Within DFT-PBE, NiIrTi<sub>2</sub>Si<sub>2</sub> (P2<sub>1</sub>/m, monoclinic) is found to have a lattice constant a of 6.231 Å, a lattice constant b of 3.757 Å, a lattice constant c of 7.162 Å, a density of 7.979 g/cm³, a mean distance to the nearest neighbour of 2.433 Å and a β of the conventional cell of 90.40 °.
Within revPBE+D3, a neutral P vacancy in Al3PAs2 (P3m1) (54-atom cell) is found to have a calculated widest gap near the Fermi level of 0.661 eV and a calculated gap between filled and empty levels of 0.000 eV.
In experiments on bulk YN (Fm-3m), the band gap is 1.5 eV. Within HSE06@PBE, a B1 yttrium nitride(001) slab (7.4 Å slab) is found to have a calculated band gap of 1.48 eV.
As measured, InSb (zincblende, F-43m) has a formation enthalpy of -30.5 kJ/mol, or -0.158 eV/atom (300 K). InSb (indium antimonide) (Imm2, orthorhombic) was studied in SevenNet-0 (machine-learned potential), where its formation energy equals 0.01 eV/atom.
Within DFT-PBEsol, MoW<sub>2</sub>Si<sub>6</sub> (C222, orthorhombic) is found to have a lattice constant a of 4.580 Å, a lattice constant b of 7.941 Å, a lattice constant c of 6.597 Å, a density of 8.751 g/cm³, a mean distance to the nearest neighbour of 2.557 Å and a shortest distance between two atoms of 2.551 Å.
Within DFT (LDA), Mg-site Mn (site 1 of 2) in ordered Mg<sub>0.5</sub>Zn<sub>0.5</sub>O (Cm, monoclinic) (sublattice concentration 1/9) is found to have a net spin moment of the cell of 5 μB and a largest spin moment on one atom of 4.662 μB.
The (101) surface of θ-Al2Cu (I4/mcm) (7.5 Å film) was studied in DFT-PBEsol, where its surface energy equals 1.30 J/m2.
a fct PtCo(110) slab (9.5 Å slab) was studied in DFT-r2SCAN, where its density of states within about 0.2 eV of the Fermi level equals 0.770 states/eV per atom, its spin polarisation near the Fermi level equals -51.53 % and its largest spin moment on one atom equals 2.259 μB.